Calculated properties

Ta5Mo4(100) surface (space group I4/mmm, #139), thickness t = 9.6 Å / DFT-r2SCAN / density of states within about 0.2 eV of the Fermi energy: 0.898 states/eV per atom